Computed values

Q: What does RPBE + defect scattering theory give for the point defect Zr_Si in cobalt disilicide (space group Fm3̄m, cubic) (remark: not checked against measurements)?
A: The dilute-limit defect resistivity per at.% is 14.7 μΩ cm per at.%.

Task: estimate the r²SCAN+rVV10 result for atomic F adsorbed on Mo(110), with half a layer of O in threefold hollows (2×1) (coverage 0.89 per nm²).
Answer: shortest adsorbate–surface F–Mo distance 2.10 Å

Q: What does transition-state theory on HSE06-D3(BJ)//r²SCAN+rVV10 give for tricarbonyl(cycloheptatriene)molybdenum adsorbed on a full inhibitor layer of butanal (bound by butanal → C4H8O*; 0.9 per nm²) on amorphous Si₃N₄ film surface with NH₂ and NH site densities of 4.3 and 4.3 nm⁻², respectively (1.16 nm² cell) (remark: not checked against measurements; one patch of a glass that a learned potential made; the slab has a lower form; with estimated vibrations)?
A: The Arrhenius E_des for intact molecular desorption at 250 °C is 0.90 eV, the 150 °C rate constant for desorption as the intact molecule, as log10(k/s⁻¹) is 7.2, the 250 °C rate constant for desorption as the intact molecule, as log10(k/s⁻¹) is 9.3 and the 350 °C rate constant for desorption as the intact molecule, as log10(k/s⁻¹) is 10.7.

Q: What does PBE0-D3(BJ) give for the gas-phase reaction ZnH(vinyl) → ZnH2 + C2H2 (remark: not checked against measurements)?
A: The reaction enthalpy change, ΔH_rxn (298 K) is 181.7 kJ mol⁻¹ and the ΔS(298 K, 1 bar) for the reaction is 115 J/(mol K).

Q: What does r²SCAN on HSE06 geometries give for V_C-B_C in cubic diamond (carbon) (charge 0, spin 1/2, about Cs symmetry, nucleus: C with 4 C at 1.54 to 1.56 Å, 2.44 Å from the atom with the most spin, mean of 2 alike, the lower in isotropic coupling's size of 2 such) (remark: may be spin-contaminated; in a test radical the isotropic part was over 25% off the all-electron value)?
A: The carbon-13 contact hyperfine coupling is 26.8 MHz and the dipolar part of the ¹³C hyperfine interaction, (A∥ − A_iso)/2 is 3.98 MHz.

Task: estimate the r²SCAN result for an O atom (bonded to 2 In and 1 Ga; 3.82 Å from the defect) at interstitial H (charge -1; as a hydroxyl; nearest metals In at 2.5 Å, In at 2.7 Å, In at 2.7 Å, In at 2.7 Å and In at 2.8 Å) in a-In-Ga-O (cation ratio In:Ga = 3:1) (remark: such values missed their lab check; a learned potential made the glass; it may ionize in a larger cell; metals trap two of the electrons, and in HSE06 such forms are almost never as stable as charge +1).
Answer: ¹⁷O quadrupole coupling constant (C_Q) 5.40 MHz and asymmetry parameter η of the electric field gradient tensor 0.32

Q: What does r²SCAN give for interstitial Cl in beta-Ga2O3 (space group C2/m)?
A: The d_min(Cl–O), q = +1 is 1.86 Å and the d_min(Cl–O), q = -1 is 2.35 Å.

Task: estimate the PBEsol (partly with r²SCAN force constants) + T-matrix and Boltzmann transport result for Ga on Al's site in AlSb (space group F-43m) (neutral) (remark: the same calculation in r2SCAN missed its lab check).
Answer: κ_lat(300 K) at a defect concentration of 1×10¹⁷ cm⁻³ 40.8 W/mK, 300 K lattice thermal conductivity at a defect density of 1E18 cm-3 40.7 W/mK, κph (T = 300 K, n_def = 1 × 10¹⁹ cm⁻³) 39.8 W/mK, lattice thermal conductivity at 300 K for a defect concentration of 1 × 10²⁰ cm⁻³ 33.7 W/mK and lattice thermal conductivity κL (300 K, 1e21 defects/cm³) 18.6 W/mK

Task: estimate the r²SCAN+rVV10 result for the nonpolar orthorhombic Pbcn polymorph of HfO₂ in which Al occupies 12.5% and Ge occupies 6.25% of the metal sites while vacancies on 3.12% of the O sites maintain electroneutrality (stress-free, one quasi-random Hf26Al4Ge2O62 cell) (remark: not checked against measurements).
Answer: smallest of the three pseudocubic lattice parameters 4.852 Å, intermediate pseudocubic lattice parameter 5.123 Å and longest pseudocubic lattice parameter 5.593 Å

Q: What does transition-state theory on optB88-vdW//r²SCAN+rVV10 give for the reaction O-H* + HfCl4 → O-HfCl3* + HCl at a full inhibitor layer of benzenethiol (bound by PhSH + OH* → C6H5S* + H2O; 4.2 per nm²), less one molecule per cell, on amorphous HfO2 with 6.7 OH per nm² (1.19 nm² cell, gas at 10 Pa) (remark: not checked against measurements; a higher saddle may lie on the way; no saddle was found; one patch of a glass that a learned potential made; the products lie above the transition state; with estimated vibrations)?
A: The log10 of the net turnover frequency in s⁻¹ at 150 °C, neglecting competing reactions is -2.5, the log10 of the net turnover frequency in s⁻¹ at 250 °C, neglecting competing reactions is -1.6 and the log10 of the net turnover frequency in s⁻¹ at 350 °C, neglecting competing reactions is -1.0.

Task: estimate the LAK on r²SCAN geometries result for a Ga atom (bonded to 4 O at 1.82 to 1.89 Å) (the 3rd highest in coupling of 3 such) in melt-quenched amorphous InGaZnO₄ (quench rate 270 K/ps) (defect-free, quenched sample 6) (remark: such values missed their lab check; a learned potential made the glass).
Answer: ⁷¹Ga quadrupole coupling C_Q (eQV_zz/h) 10.8 MHz

Task: estimate the ωB97X-D3(BJ) result for the gas-phase addition MoOF4 + BH3 → MoH(BH2O)F4 (remark: a species has a lower, rearranged form).
Answer: Hirshfeld charge on Mo in the product 1.05 e and Hirshfeld charge on B in the product 0.23 e